DFT results

ScPb₂NbO₆ [#25], biaxial ε_∥ = -1.5%, (010) plane by PBE (remark: doubtful) => conduction-band effective mass 1.00 m_e
TaSbO5 [Pm] by r²SCAN => conduction-band effective mass 0.48 m_e